{"compound": "polar orthorhombic ZrO2 (space group 29) with cation-site Gd at 6.25% and compensating O vacancies on 1.56% of the O sublattice", "system": "(001) film at +1% biaxial strain, one quasi-random Zr30Gd2O63 cell, uniform polarization reversal through the tetragonal structure", "method": "DFT (PBEsol)", "remark": "the same calculation in r2SCAN+rVV10 missed its lab check; real films switch at far lower fields", "intrinsic coercive field from max. dE/dP along the path, forward switching [MV/cm]": 6.4, "Ec,int from the path's maximum slope, backward direction [MV/cm]": 5.0}